gaseous CrOF4⁻, doublet, anion of: tetrafluorooxochromium by ωB97X-D3(BJ) → Hirshfeld charge on the Cr atom 0.70 e, Hirshfeld charge on the O atom -0.29 e, Hirshfeld charge on each F atom -0.35 e, Hirshfeld spin population on the Cr atom 1.05, Hirshfeld spin population on the O atom -0.16, Hirshfeld spin population on each F atom 0.03
gaseous Cr(CO)4⁺, sextet, cation of: tetracarbonylchromium by ωB97X-D3(BJ) (remark: a ground state's spin is unsure) → Hirshfeld charge on the Cr atom 0.38 e, Hirshfeld charge on each carbonyl ligand 0.15 e, Hirshfeld spin population on the Cr atom 4.23, Hirshfeld spin population on each carbonyl ligand 0.19
gaseous CrO(OH), name: hydroxooxochromium by ωB97X-D3(BJ) → Hirshfeld charge on the Cr atom 0.66 e, Hirshfeld charge on the lone O on the central Cr -0.42 e, Hirshfeld charge on the hydroxo ligand -0.24 e, Hirshfeld spin population on the Cr atom 3.12, Hirshfeld spin population on the lone O on the central Cr -0.15, Hirshfeld spin population on the hydroxo ligand 0.03
gaseous CrO2HEt, name: ethylhydridodioxochromium by ωB97X-D3(BJ) → Hirshfeld charge on the Cr atom 0.63 e, Hirshfeld charge on each O atom -0.32 e, Hirshfeld charge on the lone H on the central Cr -0.07 e, Hirshfeld charge on the ethyl ligand 0.08 e
gaseous CrF2⁺, quartet, cation of: chromium difluoride by ωB97X-D3(BJ) → Hirshfeld charge on the Cr atom 1.31 e, Hirshfeld charge on each F atom -0.16 e, Hirshfeld spin population on the Cr atom 2.92, Hirshfeld spin population on each F atom 0.04
gaseous CrO2Br⁻, triplet, anion of: bromodioxochromium by ωB97X-D3(BJ) → Hirshfeld charge on the Cr atom 0.46 e, Hirshfeld charge on each O atom -0.52 e, Hirshfeld charge on the Br atom -0.43 e, Hirshfeld spin population on the Cr atom 2.05, Hirshfeld spin population on each O atom -0.05, Hirshfeld spin population on the Br atom 0.05
gaseous Cr(OH)⁻, quintet, anion of: hydroxochromium by ωB97X-D3(BJ) → Hirshfeld charge on the Cr atom -0.56 e, Hirshfeld charge on the hydroxo ligand -0.44 e, Hirshfeld spin population on the Cr atom 3.95, Hirshfeld spin population on the hydroxo ligand 0.05
gaseous Cr(acac)⁺, quintet, cation of: (acetylacetonato)chromium by ωB97X-D3(BJ) → Hirshfeld charge on the Cr atom 0.90 e, Hirshfeld charge on the acetylacetonato ligand 0.10 e, Hirshfeld spin population on the Cr atom 3.87, Hirshfeld spin population on the acetylacetonato ligand 0.13
gaseous Cr(CO)6⁻, doublet, anion of: hexacarbonylchromium by ωB97X-D3(BJ) → Hirshfeld charge on the Cr atom 0.15 e, least positive Hirshfeld charge on one carbonyl ligand -0.29 e, most positive Hirshfeld charge on one carbonyl ligand -0.16 e, Hirshfeld spin population on the Cr atom 0.17, lowest Hirshfeld spin population on one carbonyl ligand 0.00, highest Hirshfeld spin population on one carbonyl ligand 0.53
gaseous CrOF3⁺, singlet, cation of: trifluorooxochromium by ωB97X-D3(BJ) → Hirshfeld charge on the Cr atom 1.13 e, Hirshfeld charge on the O atom 0.00 e, Hirshfeld charge on each F atom -0.04 e
gaseous CrS⁺, quartet, cation of: chromium monosulfide by ωB97X-D3(BJ) → Hirshfeld charge on the Cr atom 0.87 e, Hirshfeld charge on the S atom 0.13 e, Hirshfeld spin population on the Cr atom 4.23, Hirshfeld spin population on the S atom -1.23
gaseous Cr(acac)3⁻, quintet, anion of: tris(acetylacetonato)chromium by ωB97X-D3(BJ) (remark: a ground state's spin is unsure) → Hirshfeld charge on the Cr atom 0.48 e, least positive Hirshfeld charge on one acetylacetonato ligand -0.53 e, most positive Hirshfeld charge on one acetylacetonato ligand -0.41 e, Hirshfeld spin population on the Cr atom 3.63, lowest Hirshfeld spin population on one acetylacetonato ligand 0.12, highest Hirshfeld spin population on one acetylacetonato ligand 0.13
gaseous CrO2H(OiPr)⁺, doublet, rearranged, cation of: hydrido(isopropoxo)dioxochromium by ωB97X-D3(BJ) → Hirshfeld charge on the Cr atom 0.96 e, Hirshfeld spin population on the Cr atom 1.16
gaseous CrCl4⁻, quartet, anion of: chromium tetrachloride by ωB97X-D3(BJ) → Hirshfeld charge on the Cr atom 0.42 e, least positive Hirshfeld charge on one Cl atom -0.38 e, most positive Hirshfeld charge on one Cl atom -0.33 e, Hirshfeld spin population on the Cr atom 2.76, lowest Hirshfeld spin population on one Cl atom 0.05, highest Hirshfeld spin population on one Cl atom 0.07
gaseous CrCl3⁻, quintet, anion of: chromium trichloride by ωB97X-D3(BJ) → Hirshfeld charge on the Cr atom 0.33 e, least positive Hirshfeld charge on one Cl atom -0.45 e, most positive Hirshfeld charge on one Cl atom -0.44 e, Hirshfeld spin population on the Cr atom 3.77, Hirshfeld spin population on each Cl atom 0.08